Computed values

- calcite-type cadmium carbonate: revTPSS elastic constant C33 96.9 GPa, elastic constant C44 32.9 GPa, elastic constant C66 42.0 GPa
- zirconium silicon sulfide (ZrSiS) (P4/nmm): OFR2 elastic constant C33 223 GPa, elastic constant C44 96.2 GPa, elastic constant C66 130 GPa